Simulation summary

## PbTiGe2O7 (C2)
BEEF-vdW results
calculated direct band gap: 2.435 eV

## Na3TaF8 (C2/c)
LDA results
calculated direct band gap: 5.042 eV

## C46H54Si2 (P-1, #2), external pressure of 2 GPa
GW (G0W0 from r2SCAN) results
calculated direct band gap: 2.543 eV

## ordered Ta1.5Nb0.5O3 (P-1, #2), uniaxial [100] strain of -2.4%
PBEsol results
calculated direct band gap: 0.484 eV